Simulation summary

When tetragonal scheelite BiVO$_4$ (+2% uniaxial strain along [001], other dimensions held) is calculated with r²SCAN+D3(BJ), the calculated direct band gap is 2.535 eV.
When LuAl [Pm-3m] (-1.6% uniaxial strain along [001]) is calculated with optB86b-vdW (remark: without LO-TO splitting), the top zone-centre optical mode is 235 cm^-1.
We ran PBEsol on NaPtPS$_4$ [I4/mcm, No. 140] (at 1 GPa) and found that its static dielectric constant κ is 8.1.
When ScRhPtPd [Pmmm, No. 47] is calculated with r²SCAN+SOC, the cell volume per atom is 15.4 Å^3/atom.